Calculated properties

| crystal | space group | case | method | result |
|---|---|---|---|---|
| BaSrAlSbO6 | F-43m, no. 216 | - | r²SCAN | formation energy per atom -2.73 eV per atom |
| ordered Ga0.5Al0.5F3 | R32, no. 155 | - | r²SCAN | calculated smallest direct band-gap energy E_g,dir 7.14 eV |
| BaAu | Cmcm | - | r²SCAN | K_0 33 GPa |
| ZnTiN2 | P-4m2, no. 115 | temperature: 300, grain: 20 | Boltzmann equation in r2SCAN | average κ_L at room temperature (BTE, r2SCAN) 39.28 W/mK; lattice thermal conductivity along the least conductive direction at room temperature (BTE, r2SCAN) 29.33 W/mK; ratio of maximum to minimum directional lattice thermal conductivity at room temperature from the Boltzmann transport equation with the r2SCAN functional 1.51; mean relative spectral width of the phonon modes at room temperature from Boltzmann transport theory at the r²SCAN level 0.97 %; off-diagonal share of the lattice thermal conductivity at room temperature from r2SCAN Boltzmann transport 0.32 %; direction-averaged κ_L (r2SCAN, 300 K, 20 nm grains) 8.9 W/mK |
| Ti7NbN8 | P63/mmc | - | r²SCAN | formation energy per atom -1.87 eV per atom |
| Na4GaAlTa2O10 | Pmc21, no. 26 | gap: HSE06, wavelength: 1550, thickness: 500 | r2SCAN with independent particles and HSE06's gap, at long wavelengths | static refractive index in the independent-particle approximation 1.86; Δn(ω→0) in the IPA 0.007 |
| (001) TlGaGeSiO6 surface | I41/a, no. 88 | - | r²SCAN | γ_surf 0.86 J m⁻² |
| WRe | P4/nmm, no. 129 | - | GGA-PBEsol | ρ_calc 20.22 g/cm3; energy above the lowest-energy combination of other phases 128 meV atom⁻¹; DOS(E_F) 0.78 per eV per atom |
| Be7SiN6 | Pmm2, no. 25 | temperature: 300 | r²SCAN | lattice thermal conductivity along [001] at room temperature obtained by solving the BTE with r2SCAN force constants 35.78 W/mK |
| Pt4IrSe4 | P21/c, no. 14 | - | r2SCAN, intrinsic part, bands filled at 300 K | spin Hall conductivity (r2SCAN) 73 ħ/e S/cm; r2SCAN spin Hall conductivity with spin polarization parallel to the spin current 347 ħ/e S/cm |
| LaNbO4 | C2/c, no. 15 | - | r²SCAN | formation energy per atom -3.41 eV per atom |
| wurtzite BeS | P63mc, no. 186 | - | DD-RSH-CAM | calculated bandgap difference (lowest direct − fundamental, DD-RSH-CAM) 1.61 eV |